Within PET-OMat-S (machine-learned potential), WNb3S5Te3 in #8 (remark: doubtful: it includes the strain energy of another functional's geometry) is found to have a ΔH_f of -0.72 eV per atom. ordered Zr0.5Ti0.5N in #187 was studied in PET-MAD-S 1.6 (machine-learned potential), where its ΔH_f equals -1.88 eV per atom. Within r2SCAN, a neutral vacancy on the Sn sublattice in ordered Si0.5Ge0.25Sn0.25 in #156 (cell size N_atoms = 36) is found to have an average outward movement of the atoms coordinating the defect site of -0.517 Å and a largest atomic shift in the host crystal of 0.683 Å. a Bi3Se2S(11-20) slab in #164 (9.0 Å thick film) was studied in PBEsol, where its mean nearest-neighbour distance equals 2.723 Å, its vertical distance between the film's topmost and bottommost nuclei equals 7.377 Å and its minimum atomic pair distance r_min equals 2.639 Å.